First-principles data

C13H14N2O in P-1 by r²SCAN+rVV10 => energy offset between the first and second valence bands 0.11 eV
Cd3O2F2 in P21/c by DFT-r2SCAN => average volume per atom 15 A^3/atom